Simulation summary

Calculations on La5Pb3 (space group No. 193) with revPBE yield a density of states within about 0.4 eV of the Fermi energy of 1.093 states/eV per atom.